Computed values

crystal, case, theory, remark, result
"thermal ALD of Ru on Ru(0001) from Ru(EtCp)(dmpd), then chd", "doses: 10 Pa for 2 s then 100 Pa for 10 s, with 5 s purges, chd: 1,3-cyclohexadiene, dmpd: 2,4-dimethylpentadienyl", a mean-field microkinetic model on RPBE//rev-vdW-DF2 (worse than guessing on published processes), "this model missed its lab check; the model has no sink for the precursor's carbon, so any that stays limits growth; no growth of Ru, with solid C favoured; that may be false, as this functional puts deposition too far uphill", net Ru growth per cycle (200 °C) 0.00 atoms/nm²; net Ru growth per cycle (300 °C) 0.00 atoms/nm²; net Ru growth per cycle (400 °C) 0.00 atoms/nm²
"AB-type thermal ALD cycle (A = RuH2(PF3)4, B = Si2H6) for RuSi on the Ru/Si termination of CsCl-type RuSi(110)", "doses: 10 Pa for 2 s then 100 Pa for 10 s, with 5 s purges", a mean-field microkinetic model on r2SCAN+rVV10//rev-vdW-DF2 (worse than guessing on published processes), "this model missed its lab check; growth from the precursor alone may be false; unlimited, CVD-like growth from an endless supply of gas, off the film's composition", net Ru growth per cycle (300 °C) 2.7 atoms/nm²; net Si growth per cycle (300 °C) 4.0 atoms/nm²